First-principles data

Compound	Symmetry	Theory	Result
YAgZn11	C2/m	r²SCAN	Y 4d partial density of states at the Fermi level per eV per Y atom 0.82; Ag 4d partial density of states at the Fermi level per eV per Ag atom 0.039; Zn 3d partial density of states at the Fermi level per eV per Zn atom 0.006
Zr6WRh5	Immm	r²SCAN	Zr 4d partial density of states at the Fermi level per eV per Zr atom 0.65; W 5d partial density of states at the Fermi level per eV per W atom 0.35; Rh 4d partial density of states at the Fermi level per eV per Rh atom 0.65
Mn3Pd12Zn	P4/mmm	r²SCAN	Mn 3d partial density of states at the Fermi level per eV per Mn atom 0.21; Pd 4d partial density of states at the Fermi level per eV per Pd atom 0.90; Zn 3d partial density of states at the Fermi level per eV per Zn atom 0.012
Pd5Pt2Cu	I4/mmm	r²SCAN	Pd 4d partial density of states at the Fermi level per eV per Pd atom 1.60; Pt 5d partial density of states at the Fermi level per eV per Pt atom 1.69; Cu 3d partial density of states at the Fermi level per eV per Cu atom 0.41